At the MACE-MPA-0 (machine-learned potential) level, CaCdCo₅Zn₅ (P3m1) shows a K0 of 91 GPa.